Calculated properties

compound, symmetry, case, method, result, observed
spinel Mg₂SiO₄, -, -, rigid-ion Morse (force field), longitudinal speed of sound in a polycrystal 9.540 km/s; transverse speed of sound in a polycrystal 5.351 km/s; elastic Debye temperature 832.0 K, "longitudinal speed of sound 9.79 km/s (ringwoodite, anhydrous), transverse speed of sound 5.77 km/s (spinel, 298 K, isotropic aggregate (VRH)), Debye temperature 1019 K (spinel, calorimetric, Debye fit to Cp, 350-700 K, differential scanning calorimetry)"
ZnSe, -, -, PBE, calculated band gap 1.49 eV, "band gap 2.67 eV (300 K, direct)"
YScTa2O8, P2, "neutral O vacancy (next to 2 Ta and 1 Y), 24-atom cell, from the pure elements", r²SCAN, formation energy 6.35 eV, -
NaCl-type MgTe, -, "(001) surface, 11.9 Å slab", HSEsol, calculated smallest direct gap 1.731 eV, "bulk MgTe (zincblende, F-43m): band gap 3.4 eV (direct, low temperature)"
SnO₂, "P6₃mc, #186", "2D form, 3 monolayers", PET-MAD-S 1.6+D3(BJ) (machine-learned potential), cleavage energy 0.36 J/m², -
CaNi₂Si₂, "I4/mmm, #139", "(100) surface, 8.0 Å slab", LDA, surface energy 1.69 J/m², -
ZrMoN2, P-6m2, -, PBEsol, density of states within about 0.2 eV of the Fermi level 0.260 states/eV per atom; mean Fermi velocity 2.411 10⁵ m/s; shear modulus (Hill average) 179.5 GPa; Young's modulus (Hill average) 449.4 GPa; elastic constant C11 519.8 GPa; elastic constant C12 174.6 GPa, -
4H-SiC, "P6₃mc, #186", "B incorporated on the Si sublattice (site 2 of 2), substitution level 1/16", r²SCAN, lattice constant a 3.054 Å; lattice constant c 10.03 Å; mean distance from the doped site to its 4 nearest neighbours 1.766 Å; change in volume per atom -1.905 %, -